Formula, System, Method, Remark, Stable charge state at the VBM of amorphous ZrO2 [e], Most stable charge state when E_F lies at the CBM of a-ZrO2 [e]
an O vacancy near the interface of amorphous ZrO2 on amorphous Al2O3, 0.9 Å into the amorphous Al2O3 from interface 1, HISS, one site in one model; shallow levels aren't counted; includes a wider rearrangement of the stack; a lower structure may be missing, 2, 0.00